Simulation summary

Within r2SCAN, an O atom (bonded to 3 Ga; 3.41 Å from the defect) at interstitial H (charge -1; as H on metal; nearest metals Zn at 1.6 Å, Zn at 1.7 Å, Zn at 2.8 Å, Ga at 3.0 Å and Zn at 3.1 Å) in amorphous Ga-Zn oxide (Ga:Zn = 2:1) (remark: not checked against measurements; a learned potential made the glass; usually not the lowest form at this charge; without the cell's charged background, about 0.2 eV higher per unit of positive charge; with the core hole its sign may differ) is found to have an initial-state O 1s binding-energy shift (relative to its element's mean in the defect-free film) of 0.68 eV and an initial-state O 1s binding-energy shift (relative to the same atom without the defect) of 0.01 eV.
Within r2SCAN, an O atom (bonded to 1 In, 1 Ga and 1 Zn; 2.78 Å from the defect) at interstitial H (charge -1; as H on metal; nearest metals Ga at 1.6 Å, Zn at 2.4 Å, Ga at 2.8 Å, Zn at 2.9 Å and Ga at 3.0 Å) in non-crystalline In–Ga–Zn oxide with [In]:[Ga]:[Zn] = 1:4:1 (remark: not checked against measurements; a learned potential made the glass; usually not the lowest form at this charge; without the cell's charged background, about 0.2 eV higher per unit of positive charge; with the core hole its sign may differ) is found to have an initial-state O 1s binding-energy shift (relative to its element's mean in the defect-free film) of -0.33 eV and an initial-state O 1s binding-energy shift (relative to the same atom without the defect) of -0.24 eV.
Within r2SCAN, an O atom (bonded to 1 Ga and 2 Zn; 2.87 Å from the defect) at interstitial H (charge -1; as H on metal; nearest metals Zn at 1.7 Å, Ga at 1.8 Å, Ga at 2.7 Å, Zn at 2.8 Å and Zn at 3.0 Å) in amorphous Ga-Zn oxide (Ga:Zn = 1:2) (remark: not checked against measurements; a learned potential made the glass; usually not the lowest form at this charge; includes a lasting rearrangement of the glass; without the cell's charged background, about 0.2 eV higher per unit of positive charge; with the core hole its sign may differ) is found to have an initial-state O 1s binding-energy shift (relative to its element's mean in the defect-free film) of 0.06 eV and an initial-state O 1s binding-energy shift (relative to the same atom without the defect) of -0.17 eV.